Simulation summary

zinc-blende CdTe (F-43m), Y(Cd) center, charge +1, atom: Te with 3 Cd at 2.89 Å and 1 Y at 2.95 Å, 3.0 Å from the defect
functional: HSE06 ΔSCF on r2SCAN geometries
remark: such values missed their lab check, which had only other elements
Te 3d BE shift vs. pristine crystal: 0.35 eV